Calculated properties

| Compound | Space group | Functional | Cohesive energy [eV/atom] |
|---|---|---|---|
| C16 Zr2Ni | I4/mcm | r2SCAN | 5.65 |